Computed values

We ran DFT-r2SCAN on Fe$_{3}$Co$_{3}$Si$_{2}$ in Pn$\bar{3}$m, cubic and found that its crystallographic density D$_{x}$ is 7.67 g/cm3, its energy above the convex hull of competing phases is -16 meV atom⁻¹, its cohesion energy is 5.07 eV/atom and its DOS(E$_{F}$) is 0.18 per eV per atom.
We ran DFT-r2SCAN on CuNiO$_{2}$ in I4$_{1}$/amd, tetragonal and found that its crystallographic density D$_{x}$ is 6.77 g/cm3, its energy above the convex hull of competing phases is 29 meV atom⁻¹ and its cohesion energy is 4.50 eV/atom.
We ran DFT-r2SCAN on La$_{2}$Bi in I4/mmm, tetragonal and found that its crystallographic density D$_{x}$ is 7.81 g/cm3, its energy above the convex hull of competing phases is -31 meV atom⁻¹, its cohesion energy is 4.30 eV/atom and its DOS(E$_{F}$) is 0.78 per eV per atom.
When KAgF$_{4}$ in I4/mcm, tetragonal is calculated with DFT-r2SCAN, the crystallographic density D$_{x}$ is 3.75 g/cm3, the energy above the convex hull of competing phases is -75 meV atom⁻¹ and the cohesion energy is 3.13 eV/atom. In the lab, it shows a density of 3.81 g/cm³ (KBrF4 type, powder, X-ray density).
When Fe2RhCl6 in Pnnm is calculated with r2SCAN+rVV10, the crystallographic density D$_{x}$ is 3.99 g/cm3, the energy above the convex hull of competing phases is 70 meV atom⁻¹ and the cohesion energy is 3.59 eV/atom.
We ran r2SCAN+D3 on C$_{5}$H$_{8}$O$_{4}$Se$_{3}$ in P1, triclinic and found that its crystallographic density D$_{x}$ is 2.42 g/cm3.
When LiLuSiO$_{4}$ in I$\bar{4}$, tetragonal is calculated with DFT-r2SCAN, the crystallographic density D$_{x}$ is 6.21 g/cm3, the energy above the convex hull of competing phases is 131 meV atom⁻¹ and the cohesion energy is 6.25 eV/atom.
When EuLuCuTe$_{3}$ in Cmcm, orthorhombic is calculated with r2SCAN+rVV10, the crystallographic density D$_{x}$ is 7.67 g/cm3, the energy above the convex hull of competing phases is -12 meV atom⁻¹ and the cohesion energy is 4.44 eV/atom.